Calculated properties

PtTeO<sub>4</sub> in I-4
functional: PBEsol
lowest optical phonon at the zone centre (negative if imaginary): 134.3 cm⁻¹

SnWS<sub>4</sub> in Cm
functional: rVV10
lowest optical phonon at the zone centre (negative if imaginary): 44.83 cm⁻¹

InGaY<sub>4</sub>N<sub>6</sub> in Cm
functional: PET-OMat-S (machine-learned potential)
lowest optical phonon at the zone centre (negative if imaginary): 84.23 cm⁻¹

VAu in P21/m
functional: HSE06
lowest optical phonon at the zone centre (negative if imaginary): 52.10 cm⁻¹

NbAgCu4 in F-43m
functional: HSEsol
lowest optical phonon at the zone centre (negative if imaginary): 98.74 cm⁻¹

K2LiAgThO4 in Cm
functional: MACE-MPA-0 (machine-learned potential)
lowest optical phonon at the zone centre (negative if imaginary): 69.54 cm⁻¹

BaNiZnF<sub>6</sub> in P312
functional: WC
lowest optical phonon at the zone centre (negative if imaginary): 65.92 cm⁻¹

ScGaN<sub>2</sub> in P2/m, under biaxial strain of +2.4% in the (100) plane, other dimensions fixed
functional: r2SCAN
lowest optical phonon at the zone centre (negative if imaginary): -123.9 cm⁻¹